## Sn2HfS6 [No. 164], under biaxial strain of -3% in the (0001) plane
HSE06@PBE results
calculated energy gap: 1.76 eV